Compound & Symmetry & System & Method & Result \\
\hline
MgAg$_{2}$SnTe$_{4}$ & I-4, no. 82 & -1.2% uniaxial strain along [100] & HSE06 hybrid DFT & calculated lowest direct band-gap energy E$_{dir}$ 1.145 eV; strain energy E$_{s}$ 0.366 meV/atom; uniaxial stress σ (positive in tension) -0.282 GPa \\
Rb$_{3}$TeH & Pm-3m, no. 221 & - & RS-DDH & calculated lowest direct band-gap energy E$_{dir}$ 4.082 eV \\
MgIrGa & I4mm, no. 107 & +2% biaxial strain in the (001) plane & DFT (PBEsol) & average volume per atom 15 Å³/atom \\
Hf$_{3}$ZrC$_{4}$ & Pmmm, no. 47 & on the lattice of Hf3TaC4 & r2SCAN meta-GGA & mean density of states in a window of roughly ±0.2 eV centred on E$_{F}$ 0.113 states/eV per atom \\